Li2(SH)(SeH) (space group Pmc2_1); r2SCAN; shortest H–S distance: 1.34 Å; shortest H–Se distance: 1.46 Å; shortest Li–S distance: 2.50 Å